Within PBE0, the neutral Ti vacancy (VTi) in ordered Hf0.5Ti0.5O2 (space group Pmc2_1) (24 atoms/cell) is found to have a theoretical energy separation between the highest filled and lowest empty states of 2.701 eV, a total magnetic moment per cell of 4 Bohr magnetons and a largest atomic spin magnetic moment of 0.753 Bohr magnetons.